When W3MoSi2 (tungsten molybdenum silicide) (Fmm2) (at the lattice parameters of Ta3MoSi2) is calculated with DFT (PBEsol), the average DOS within approximately ±0.2 eV of the Fermi level is 0.679 states/eV per atom.